Computed values

With r²SCAN, we obtain for Ru4Ir (space group P-6m2) an average DOS within approximately ±0.4 eV of the Fermi level of 0.804 states/eV per atom.
With GGA-PBEsol, we obtain for a neutral O interstitial in Ta3Mo2 (space group P4/mmm) (40-atom cell) an average DOS within approximately ±0.4 eV of the Fermi level of 0.742 states/eV per atom.
Calculations on the $\mathrm{V_{Hf}}^{×}$ defect in a sheet of Hf$_2$TaSe$_6$ (periodic cell with 27 atoms) with HSE (remark: doubtful) yield an average DOS within approximately ±0.4 eV of the Fermi level of 0.237 states/eV per atom.
With LDA, we obtain for Ba3ZnInGe2 (space group C2/c) an average DOS within approximately ±0.4 eV of the Fermi level of 0.581 states/eV per atom.